Calculated properties

- Na₃InF₆ (Fm-3m): r²SCAN (remark: doubtful) directionally averaged hole effective mass (harmonic mean) 2.846 m_e
- Hf₃Nb₂O₁₀ (I4/mmm): SCAN ΔHf -3.28 eV per atom